amorphous 1:2:1 indium-gallium-zinc oxide, metal with a share of the trapped electrons at an O vacancy holding one H (charge -1; with two electrons trapped on metals) by HSE06 on r²SCAN geometries (remark: such values missed their lab check, which had only other elements; a learned potential made the glass; some sites may ionize in a larger cell; some sites aren't minima in HSE06; some sites include a lasting rearrangement of the glass; most sites are probably less stable than at charge +1) → absolute value of C_Q(¹¹⁵In), averaged over 22 In-occupied sites 330 MHz, smallest absolute ¹¹⁵In quadrupole coupling constant C_Q among 22 sites where the atom is In 111 MHz, unsigned quadrupolar coupling C_Q of the ¹¹⁵In nucleus, greatest value among 22 sites where the species is In 515 MHz, 1σ spread in the magnitude of C_Q(¹¹⁵In) across 22 In sites 89 MHz, mean absolute nuclear quadrupole coupling constant C_Q of indium-115 across the 3 sites with 3 bonded oxygen neighbours 294 MHz, mean absolute nuclear quadrupole coupling constant C_Q of indium-115 across the 13 sites with 4 bonded oxygen neighbours 364 MHz
amorphous indium-gallium oxide (1:5 In:Ga), O atom (of a hydroxyl; neighbours Ga at 2.02 Å (which has 5 O), Ga at 2.15 Å (5 O), In at 2.32 Å (6 O); H at 0.991 Å; 0.99 Å from the defect) at interstitial H (charge +1; as a hydroxyl; nearest metals Ga at 2.5 Å, Ga at 2.6 Å, In at 2.8 Å, Ga at 2.8 Å and Ga at 2.8 Å) by HSE06 on r²SCAN geometries (remark: such values missed their lab check; a learned potential made the glass; includes a lasting rearrangement of the glass; the sign means little, as η is near 1) → ¹⁷O QCC (C_Q) -4.12 MHz, asymmetry η<sub>Q</sub> of the quadrupole coupling tensor 0.93